Simulation summary

HSE06 on r2SCAN geometries gives an In atom (with a share of the trapped electrons; neighbours O at 2.08, 2.16 and 2.22 Å; nearest metal In at 2.86 Å; 2.65 Å from the defect) at interstitial H (charge -1; as a hydroxyl; nearest metals Zn at 2.4 Å, In at 2.6 Å, In at 3.0 Å, Ga at 3.2 Å and Ga at 3.2 Å) in underdense amorphous InGaZnO<sub>4</sub> of density 5.24 g/cm³ (remark: such values missed their lab check, which had only other elements; a learned potential made the glass; metals trap two of the electrons, and in HSE06 such forms are almost never as stable as charge +1; includes a lasting rearrangement of the glass) a C_Q(¹¹⁵In) of -394 MHz and an EFG tensor asymmetry of 0.55.